DFT results

harmonic transition-state theory on optB88-vdW//rev-vdW-DF2 run on CH2N* → CH2* + N* on D0₂₃-ZrAl3(110), Al-terminated (remark: the same calculation in rev-vdW-DF2 missed its lab check on barriers) finished: log10 of the rate constant of the forward reaction in s⁻¹ at 200 °C = 0.6, log10 of the rate constant of the forward reaction in s⁻¹ at 300 °C = 2.9, log10 of the rate constant of the forward reaction in s⁻¹ at 400 °C = 4.5, base-10 logarithm of the per-site reverse rate constant in s⁻¹ at 300 °C and unit coverages = -4.6
harmonic transition-state theory on r2SCAN+rVV10//rev-vdW-DF2 run on reaction Hf(MeCp)2(NH2)* → Hf(MeCp)2* + NH2* on Hf/N-terminated HfN(100) (remark: the same calculation in rev-vdW-DF2 missed its lab check on barriers) finished: log10 of the rate constant of the forward reaction in s⁻¹ at 200 °C = 3.2, log10 of the rate constant of the forward reaction in s⁻¹ at 300 °C = 5.1, log10 of the rate constant of the forward reaction in s⁻¹ at 400 °C = 6.4, base-10 logarithm of the per-site reverse rate constant in s⁻¹ at 300 °C and unit coverages = 8.0